Computed values

We ran HISS on a W interstitial in GaN (net magnetization 0 μB (q = +4), 1 μB (q = +3), metastable geometry for q = +4) and found that its mass-weighted displacement ΔQ between the charge states (+4/+3) is 3.05 amu^½ Å and its largest displacement of an atom between the charge states (+4/+3) is 0.28 Å.
When N on O's site next to interstitial F in alpha-quartz SiO2 in P3221 (in its lowest form at each charge) is calculated with HSEsol (remark: not checked against measurements), the relaxation volume (charge +1, Fermi level at the valence band top) is 8.6 Å³ and the relaxation volume (charge +1, Fermi level at the conduction band bottom) is 25.3 Å³.
When an O atom (bonded to 1 In, 2 Ga and 1 Zn; 2.53 Å from the defect) at an O vacancy holding one H (charge +1; as H on metal; the missing O was bonded to 1 In and 2 Zn; nearest metals Zn at 1.8 Å, In at 2.2 Å, Zn at 2.3 Å, In at 2.8 Å and Ga at 3.1 Å) in InGaZnO₄ (amorphous, quench rate = 270 K/ps) is calculated with HSE06 on r2SCAN geometries (remark: such values missed their lab check; a learned potential made the glass; includes a lasting rearrangement of the glass), the quadrupole coupling C_Q of ¹⁷O is 1.75 MHz.
When a complex of a Ga-on-Hf substitution and a F-on-O substitution in ordered Hf₀.₅Zr₀.₅O₂ in Pc, No. 7 (chemically ordered alloy, most stable configuration at every charge state) is calculated with r2SCAN (remark: not checked against measurements), the relaxation volume (charge 0) is -0.6 Å³, the slope of the formation energy with tensile biaxial strain in the (001) plane (charge 0) is 1 meV/% and the slope of the formation energy with tensile strain under uniaxial stress along [100] (charge 0) is -20 meV/%.
When wurtzite GaN with Sr on 25% of the cation sites and Zr on 25% of the cation sites (stress-free, one quasi-random Ga24Sr12Zr12N48 cell, single domain) is calculated with HSE06 (remark: not checked against measurements), the elastic constant C11 is 186 GPa, the elastic constant C12 is 105 GPa, the elastic constant C13 is 90 GPa, the elastic constant C33 is 153 GPa and the elastic constant C44 is 55 GPa.
We ran harmonic transition-state theory on rev-vdW-DF2 on the reaction Ti(N(CH3)2)3(Cp)* → Ti(N(CH3)2)2(Cp)* + N(CH3)2* on Al-terminated Al3Ti(110) (remark: this method missed its lab check on barriers) and found that its log10 of the forward rate constant in s⁻¹ (200 °C) is 5.7, its log10 of the forward rate constant in s⁻¹ (300 °C) is 6.7, its log10 of the forward rate constant in s⁻¹ (400 °C) is 7.5, its log10 of the backward rate constant in s⁻¹ (300 °C, per site at unit coverages) is -5.2 and its log10 of the reaction probability per collision from the gas (300 °C) is -4.6.
When a Ba-on-Sn substitution in alpha-SnO (Δμ_i = 0 for all elements, relative to the elemental phases) is calculated with r2SCAN+rVV10 with HSE06 band edges (remark: an unsure finite-size correction; not converged with the cell's size; not checked against measurements), the formation energy with Fermi level in mid gap is -2.90 eV and the most stable charge with Fermi level in mid gap is 0.00 e.
We ran ωB97M-V//ωB97X-D3(BJ) on the gas-phase dissociative ionization e⁻ + Mo(NtBu)2Br → Mo(NtBu)Br + NtBu⁺ (rearranged) + 2 e⁻ (remark: not checked against measurements) and found that its thermochemical threshold energy at 0 K is 10.31 eV.
When the gas-phase oxidative addition Pt(acac)2 + SiH4 → PtH(SiH3)(acac)2 (acac: acetylacetonate) is calculated with PBE0-D3(BJ)//ωB97X-D3(BJ) (remark: the same calculation in ωB97M-V missed its lab check on transition metals' reaction enthalpies), the reaction enthalpy at 298 K is -38.6 kJ/mol.
We ran DD-RSH-CAM on B on Ge's site in alpha-quartz GeO2 in P3121 (remark: the carriers may be the host's own; a charge may not be stable; this method missed its lab check) and found that its highest stable charge is 1 e.
We ran r2SCAN+rVV10 on a vacuum-separated ZrO₂ (001) slab containing 5 cation planes and constructed from the nonpolar orthorhombic structure (space group Pbcn) (clean slab, indexed to a 5.0 × 5.6 × 5.2 Å bulk cell) (remark: not checked against measurements; the Pbcn crystal isn't quite a minimum) and found that its mean bond length of O bound to 2 cations (at the face with the lower vacuum level) is 1.98 Å, its mean Bader charge of O bound to 2 cations (at the face with the lower vacuum level) is -1.28 e, its mean bond length of O bound to 3 cations (at the face with the lower vacuum level) is 2.16 Å and its mean Bader charge of O bound to 3 cations (at the face with the lower vacuum level) is -1.38 e.
When a surface Hf atom (bonded to 6 O, and to O of the adsorbate; 2.3 Å below the adsorbate-free surface's top heavy atom; one of 2 alike) beside intact adsorbed butanal on amorphous HfO₂ with 6.7 OH groups/nm² (adsorbate coverage of 0.84 per nm²) is calculated with r2SCAN ΔSCF on r2SCAN+rVV10 geometries (remark: its lab check passed, but had no case like this; one small patch, and a learned potential made the glass; a bond of the surface opens; less sure for a transition metal in a compound), the core-level Hf 4f7/2 binding-energy shift (relative to the substrate's own line) is 0.47 eV, the initial-state part of the Hf 4f7/2 shift (relative to the substrate's own line) is 0.29 eV and the final-state (screening) part of the Hf 4f7/2 shift (relative to the substrate's own line) is 0.18 eV.
We ran r2SCAN+rVV10 with HSE06 band edges + a hydrogenic model with r2SCAN's band mass on a Cu interstitial in molybdenite (MoS₂) in P6₃/mmc, No. 194 (best-case growth conditions for incorporation, μ_Cu = 0 eV with the elemental standard state as zero) (remark: a lower state may be missing; not checked against measurements) and found that its formation energy with Fermi level at valence band top (charge 0) is 1.52 eV.
When single Mo atom on suspended graphene with a hexavacancy (one C6 ring missing) whose 6 rim atoms are each saturated with one H is calculated with HSE06+rVV10 on r2SCAN+rVV10 geometries (remark: the same calculation in r2SCAN+rVV10 missed its lab check), the energy relative to the free atom (at the transition state for passing through) is 2.78 eV and the energy relative to an adatom on the pristine sheet (at the transition state for passing through) is 3.05 eV.
We ran RPBE//rev-vdW-DF2 on the reaction Ru(EtCp)(dmpd)* → Ru(cyclo[C(CHCH3)CHCHCHCH])(dmpd)* + H* on Ru(0001) precovered with 5.0 O per nm² (1.59 nm² cell, dmpd: 2,4-dimethylpentadienyl) (remark: the barrier may be too high, as the path starts above the reactants' lowest state) and found that its energy of the transition state less that on the clean surface, both relative to the gas is 0.40 eV.
We ran PBE0-D3(BJ)/SMD//B3LYP-D4 on the aqueous cleavage of the Si-Si bond of SiF3-SiH3 (a cluster model of silicon) by HF (3 further explicit waters, etchant at 1 mol/L, associative path) (remark: this method missed its lab check; the change with temperature is unreliable; a lower path may exist) and found that its log10 of the Eyring rate per bond in s⁻¹ (80 °C, 1 mol/L of etchant) is -4.1.
We ran r2SCAN on an O atom (bonded to 3 Ga and 1 Zn at 1.85 to 2.22 Å) in In-Ga-Zn oxide (amorphous, 2:3:1 metal atomic ratio) (quenched structure 1, no defects) (remark: such values missed their lab check; a learned potential made the glass) and found that its quadrupole coupling C_Q of ¹⁷O is 3.34 MHz and its field-gradient asymmetry η is 0.72.
When F in place of one Ti atom in the top plane of the Si/Ti-terminated C54-TiSi2(131) surface (axes a < b < c, F relaxes off the site) is calculated with BEEF-vdW on rescaled rev-vdW-DF2 geometries (remark: the same calculation in rev-vdW-DF2 missed its lab check on pure metals; metastable, as the impurity lies lower away from the site), the substitution energy (F taken from gaseous HF minus ½ H2, Ti returned to solid Ti) is 0.62 eV.
We ran r2SCAN on an O atom (bonded to 4 In; 2.95 Å from the defect) at an O vacancy holding one H (charge -1; as H on metal; the missing O was bonded to 3 In; nearest metals In at 1.5 Å, In at 2.1 Å, In at 2.4 Å, Zn at 2.4 Å and In at 3.6 Å) in a-In-Zn-O (cation ratio In:Zn = 2:1) (remark: not checked against measurements; a learned potential made the glass; it may ionize in a larger cell; metals trap two of the electrons, and in HSE06 such forms are almost never as stable as charge +1; includes a lasting rearrangement of the glass; without the cell's charged background, about 0.2 eV higher per unit of positive charge; with the core hole its sign may differ) and found that its initial-state O 1s binding-energy shift (relative to its element's mean in the defect-free film) is 0.04 eV and its initial-state O 1s binding-energy shift (relative to the same atom without the defect) is -0.01 eV.
We ran r2SCAN on r2SCAN+rVV10 geometries on a Cl atom (bonded to Si, and to Ni of the surface; one of 2 alike) of intact adsorbed SiCl4 on bare NiSi(010), in the setting Pnma, whose b is the shortest axis (coverage 0.89 per nm²) (remark: the thin slab distorts; the surface is metastable, as it has a lower form; at best metastable, as a reacted form is lower) and found that its Bader charge of Cl (ground state) is -0.65 e, its Bader charge of Cl (with the core hole, counting its charge) is -0.06 e and its adsorbate's gain of Bader electrons with the core hole (which overstates the charge transfer) is 0.55.
When a Ti-on-Si substitution in Mo₃Si in Pm-3n, No. 223 is calculated with r2SCAN, the relaxation volume (216-site supercell) is 5.5 Å³, the distance from the defect atom to the nearest Mo atom is 2.77 Å and the Bader charge of the Ti defect atom is 1.22 e.
We ran ωB97M-V//ωB97X-D3(BJ) on gaseous Cu(C2H4) (name: (ethylene)copper) (remark: not checked against measurements) and found that its vertical ionization energy is 6.20 eV, its adiabatic ionization energy is 5.81 eV, its vertical electron affinity is 0.36 eV, its adiabatic electron affinity (the anion is in loosely held pieces) is 0.98 eV and its anion vertical detachment energy (the anion is in loosely held pieces) is 1.19 eV.
We ran rev-vdW-DF2 on the surface reaction chain-C6(ads) → CCCC(ads) + C2(ads) on the Si-terminated (10-12) surface of NbSi₂ (chain-C6: a chain of bare carbon atoms) (remark: this method missed its lab check) and found that its activation barrier from the adsorbed reactant is 0.95 eV.
We ran HSE06 on a Ni-on-In substitution in InN (Δμ_i = 0 for all elements, relative to the elemental phases) (remark: an unsure finite-size correction; a hybrid suits this metal reservoir poorly; not checked against measurements) and found that its formation energy with Fermi level in mid gap is 1.77 eV, its most stable charge with Fermi level in mid gap is 0.00 e, its formation energy with Fermi level at valence band top (charge +3) is 1.24 eV and its formation energy with Fermi level at valence band top (charge 0) is 1.77 eV.
We ran HISS on a Si vacancy defect near the (001) Si/Si₄O₅N₂ interface (0.6 Å into the Si from interface 2, at a site bonded to 2 O + 2 Si, Fermi level at the VBM of Si, against Si) (remark: one site in one model; includes a wider rearrangement of the stack; the carrier is trapped on other atoms nearby; a charge may be bound only by the small cell; not checked against measurements) and found that its formation energy (charge +1) is 3.67 eV.
We ran rev-vdW-DF2 on a single Mg atom adsorbed on a suspended h-BN monolayer (remark: not checked against measurements) and found that its formation energy when neutral (from hcp Mg) is 1.22 eV.
We ran HSE06 on r2SCAN geometries on an O atom (bonded to 1 In, 1 Ga and 1 Zn; 1.85 Å from the defect) at interstitial H (charge -1; as a hydroxyl; nearest metals Ga at 2.5 Å, Zn at 2.6 Å, Zn at 2.6 Å, In at 2.6 Å and Zn at 2.7 Å) in In-Ga-Zn oxide (amorphous, 1:1:4 metal atomic ratio) (remark: such values missed their lab check; a learned potential made the glass; it may ionize in a larger cell; metals trap two of the electrons, and in HSE06 such forms are almost never as stable as charge +1) and found that its quadrupole coupling C_Q of ¹⁷O is 4.11 MHz.
When an In atom (bonded to 6 O; to 5 O without the defect; 3.30 Å from the defect) at an O vacancy holding one H (charge +1; as H on metal; the missing O was bonded to 3 In and 1 Zn; nearest metals In at 2.0 Å, Zn at 2.5 Å, In at 2.6 Å, In at 2.8 Å and In at 3.0 Å) in a-In-Zn-O (cation ratio In:Zn = 5:1) is calculated with r2SCAN (remark: not checked against measurements; a learned potential made the glass; without the cell's charged background, about 0.2 eV higher per unit of positive charge; with the core hole its sign may differ), the initial-state In 1s binding-energy shift (relative to its element's mean in the defect-free film) is 0.36 eV and the initial-state In 1s binding-energy shift (relative to the same atom without the defect) is 0.10 eV.
We ran ωB97M-V//PBE0-D3(BJ) on the gas-phase reaction ZrEt4 + NH3 → ZrEt3(NH2) + C2H6 (remark: not checked against measurements) and found that its reaction enthalpy at 298 K is -123.1 kJ/mol, its Gibbs energy of reaction at 298 K and 1 bar is -124 kJ/mol, its Gibbs energy of reaction at 500 K and 1 bar is -126 kJ/mol and its Gibbs energy of reaction at 700 K and 1 bar is -128 kJ/mol.
When H trapped at a vacancy in Co in P63/mmc (ferromagnetic, H next to 5 Co, including the vacancy's formation, H taken from H2 gas) is calculated with PBEsol on rescaled RPBE geometries (remark: not checked against measurements), the solution energy (without zero-point energy) is 1.76 eV and the solution energy (with zero-point energy from RPBE) is 1.78 eV.
We ran r2SCAN on a Ga atom (bonded to 4 O; 3.76 Å from the defect) at an O vacancy holding one H (charge +1; as H on metal; the missing O was bonded to 4 In; nearest metals In at 2.0 Å, In at 2.3 Å, In at 2.4 Å, In at 2.4 Å and In at 3.4 Å) in amorphous In-Ga-Zn oxide (In:Ga:Zn = 3:1:2) (remark: such values missed their lab check; a learned potential made the glass; the structure isn't a minimum in HSE06; includes a lasting rearrangement of the glass) and found that its quadrupole coupling C_Q of ⁷¹Ga is -17.4 MHz and its field-gradient asymmetry η is 0.06.
When an As dangling bond (backed by two Ga and one As) near the interface of Al2O3 on As-terminated GaAs(001) (1.6 Å into the GaAs from interface 2, the lower As-terminated (001) face of GaAs against Al2O3, total charge 0, reaction: As• + H2 → As-H + H) is calculated with LC-ωPBE (remark: one path at one site in one model; the bonds that change differ from those named; the released atom ends up bonded, not free; not checked against measurements), the reverse barrier is 0.80 eV.